formula, symmetry, theory, remark, result
Pb3Bi2S6, "R-3m, rhombohedral", DFT-LDA, -, elastic modulus C13 35.99 GPa; elastic modulus C33 67.19 GPa; elastic modulus C44 41.85 GPa; νH 0.248
NbMo2CrO6, "R3, rhombohedral", vdW-DF-cx, doubtful, total magnetic moment per atom 0.09 μB per atom
Bi2TiO5, "Cmc21, orthorhombic", DFT (PBEsol), without LO-TO splitting, highest optical phonon frequency at Γ 834 cm-1
MgPb2S3, "Immm, orthorhombic", DFT (PBEsol), -, volume per atom 23.1 Å^3/atom